Simulation summary

At the LDA level, TiSi3C4 (space group P-4m2, No. 115) shows a calculated energy band gap of 1.00 eV.
According to r²SCAN, B2NP (space group P-4m2, No. 115) (+3% (110) biaxial strain) has a V/N of 9.0 A^3/atom.
At the r²SCAN level, Ti2Si2TeSe (space group P4mm, No. 99) (constrained to the Zr2Si2TeSe lattice) shows a calculated energy band gap of 0.00 eV.
At the HSE06 level, BaCu3 (space group R-3m, No. 166) (remark: doubtful) shows an average Fermi velocity of 6.047 10⁵ m/s.
At the PBEsol level, MgCd2S2Te (space group P3m1, No. 156) (+3% (0001) biaxial strain) (remark: without LO-TO splitting) shows an ω_max(Γ) of 288 cm-1.
At the HSE06 level, Ba2PdAuP2 (space group P-6m2) (at 2 GPa) (remark: without LO-TO splitting) shows an ω_max(Γ) of 256 cm-1.
According to LDA, GeNb3C3Sn (space group Amm2, No. 38) has an E_f of 0.41 eV per atom.
According to MACE-MPA-0 (machine-learned potential), BeHg2MgTe4 (space group I-4, No. 82) has an elastic modulus C44 of 22.78 GPa, a Hill-averaged Poisson ratio of 0.320, a longitudinal acoustic velocity (polycrystalline average) of 3.156 km s⁻¹, a polycrystalline transverse sound velocity of 1.626 km s⁻¹ and a θD from the mean sound velocity of 169.9 K.